DFT results

[DFT-r2SCAN] A15 V₃Sb in Pm3̄n, cubic: states at Fermi level with spin-orbit coupling = 0.42 per eV per atom
[DFT-r2SCAN] Ca3Pt2Au in P4/mmm: states at Fermi level with spin-orbit coupling = 0.34 per eV per atom